DFT-PBEsol run on hydroxylated (101) face of α-cristobalite SiO2 with 4.9 OH nm⁻² present as single silanols, band of the O-H stretch of hydrogen-bonded OH bonded to Hf and Si (one mode per cell) at the reacting site before the step O-HfI3* + H2S → O-HfI2(SH)* + HI (earlier: HfI4 binds at O-H and loses I as HI), 1.6 nm² supercell (remark: such values missed their lab check in r2SCAN+rVV10) finished: harmonic wavenumber = 3184 cm-1